DFT results

crystal	space group	system	functional	vacancy-induced change in total magnetic moment [Bohr magnetons]
Cd4Ag4Ba3	Immm	neutral Ba-site vacancy (VBa)	DFT-r2SCAN	0.00